Computed values

| Crystal | Symmetry | System | Functional | Remark | Result |
|---|---|---|---|---|---|
| TaMnB₄ | No. 191 | neutral boron vacancy defect, simulation box of 48 atoms | r²SCAN+rVV10 | - | density of states within about 0.4 eV of the Fermi level 0.248 states/eV per atom; spin polarisation near the Fermi level 4.66 %; largest spin moment on one atom 3.011 μB |
| Hf₅Ti₅Ge₆ | No. 38 | - | r²SCAN+SOC | - | density of states within about 0.4 eV of the Fermi level 0.559 states/eV per atom |
| Mg₃Hf₂TaN₆ | No. 12 | - | v2-sregTM | - | density of states within about 0.4 eV of the Fermi level 0.166 states/eV per atom |
| Ba₃BiO | No. 221 | indium-on-bismuth substitution, 1/8 substitution | r²SCAN+SOC | doubtful | density of states within about 0.4 eV of the Fermi level 0.527 states/eV per atom |
| NbTi₂Te₆ | No. 12 | - | rVV10 | - | density of states within about 0.4 eV of the Fermi level 0.637 states/eV per atom |
| Sc₂Pd₂Pt₂Zn₃ | No. 8 | - | rSCAN | - | density of states within about 0.4 eV of the Fermi level 0.324 states/eV per atom |
| Sr₂TaRuO₆ | No. 225 | - | PBEsol | - | density of states within about 0.4 eV of the Fermi level 0.376 states/eV per atom; spin polarisation near the Fermi level -29.36 %; largest spin moment on one atom 0.588 μB |
| diniobium carbide (Nb₂C) | No. 62 | germanium-on-carbon substitution, 1/8 substitution | HISS | - | density of states within about 0.4 eV of the Fermi level 0.243 states/eV per atom |
| Ti₆SnGePt | No. 174 | - | r2SCAN | - | density of states within about 0.4 eV of the Fermi level 0.943 states/eV per atom; energy of mixing from Ti6Ge2Pt and Ti6Sn2Pt in the P-62m structure -6.373 meV/atom |
| La₂Cu₃GaGe₄ | No. 115 | lead-on-germanium substitution (site 1 of 3), 1/16 substitution | r²SCAN+SOC | - | density of states within about 0.4 eV of the Fermi level 0.252 states/eV per atom |
| Pt5PbSi | P4/mmm | Ga substituting for Si, 1 in 4 | LDA+SOC | - | density of states within about 0.4 eV of the Fermi level 0.321 states/eV per atom |
| Ag₂Cu | No. 129 | palladium-on-silver substitution (13-fold site), 1/16 substitution | SCAN+rVV10 | - | density of states within about 0.4 eV of the Fermi level 0.279 states/eV per atom |
| Nb2W3Si3C8 | P3m1 | - | optB86b-vdW | - | density of states within about 0.4 eV of the Fermi level 0.459 states/eV per atom |
| Sr₄Ca₃Au₂ | No. 12 | - | HISS | - | density of states within about 0.4 eV of the Fermi level 0.729 states/eV per atom |
| IrIn6 | P4/mmm | Mg substituting for In (site 1 of 3), 1 in 24 | r2SCAN | - | density of states within about 0.4 eV of the Fermi level 0.404 states/eV per atom |
| Ta2MoAlN2 | P21/m | neutral Al-on-Ta antisite (site 2 of 2), 24-atom cell | PBEsol | - | density of states within about 0.4 eV of the Fermi level 0.268 states/eV per atom |
| A15 Ta₃Au | No. 223 | scandium-on-tantalum substitution, 4.17% Sc substitution | HSE06 | doubtful: the cell isn't fully relaxed | density of states within about 0.4 eV of the Fermi level 0.829 states/eV per atom |
| MnPt14Pd | P4/mmm | neutral Pt vacancy (site 2 of 5), 32-atom cell | r2SCAN | - | density of states within about 0.4 eV of the Fermi level 1.168 states/eV per atom; spin polarisation near the Fermi level -0.26 %; largest spin moment on one atom 4.257 μB |
| NbRuIr2 | P4/mmm | neutral Ir vacancy, 32-atom cell | PBEsol | - | density of states within about 0.4 eV of the Fermi level 0.750 states/eV per atom |
| Mg4Au5Cu | P4/mmm | Li substituting for Mg (8-fold site), 1 in 16 | MS-PBEl | - | density of states within about 0.4 eV of the Fermi level 0.266 states/eV per atom |
| La₂Rh₃ZnGe₄ | No. 115 | neutral zinc-on-rhodium antisite defect (4-fold site), simulation box of 30 atoms | BEEF-vdW | - | density of states within about 0.4 eV of the Fermi level 0.548 states/eV per atom |
| Hf₃Zr₃GaBi₂ | No. 189 | - | LDA | - | density of states within about 0.4 eV of the Fermi level 0.458 states/eV per atom |
| La₂Ni₄GaSi₃ | No. 115 | neutral lanthanum-on-nickel antisite defect (site 3 of 3), simulation box of 30 atoms | LDA | - | density of states within about 0.4 eV of the Fermi level 0.646 states/eV per atom |
| W3SnS7Se | P3m1 | neutral F interstitial, 36-atom cell | r²SCAN+rVV10 | - | density of states within about 0.4 eV of the Fermi level 0.118 states/eV per atom |
| InGaAs₂ | No. 38 | selenium-on-arsenic substitution (next to 1 As and 5 In), 1/24 substitution | r2SCAN | doubtful: the cells may differ in a second way, such as a distortion that only some of them made, so their differences needn't come from the stated change | density of states within about 0.4 eV of the Fermi level 0.301 states/eV per atom |
| TiNiSi₄ | No. 12 | neutral nickel-on-silicon antisite defect (next to 3 Si and 4 Ti), simulation box of 36 atoms | r2SCAN | - | density of states within about 0.4 eV of the Fermi level 0.365 states/eV per atom |
| CuIrRu₈Ni₆ | No. 12 | - | LDA | - | density of states within about 0.4 eV of the Fermi level 1.357 states/eV per atom |
| NiAs-type SnCu | P63/mmc | Pd substituting for Sn, 1 in 16 | LDA | - | density of states within about 0.4 eV of the Fermi level 0.355 states/eV per atom |
| BaIn₂Sb | No. 99 | - | HSE06 | - | density of states within about 0.4 eV of the Fermi level 0.234 states/eV per atom |
| MgFe₃C | No. 166 | oxygen-on-carbon substitution, 1/7 substitution | r2SCAN | - | density of states within about 0.4 eV of the Fermi level 0.777 states/eV per atom; spin polarisation near the Fermi level -60.26 %; net spin moment of the cell 48.71 μB; largest spin moment on one atom 2.552 μB |
| CaC2-type yttrium dicarbide | - | bromine-on-carbon substitution, 1/16 substitution | HSE06 | - | density of states within about 0.4 eV of the Fermi level 0.205 states/eV per atom |
| VNi₂Al | No. 123 | copper-on-nickel substitution, 1/16 substitution | PBEsol | - | density of states within about 0.4 eV of the Fermi level 0.890 states/eV per atom |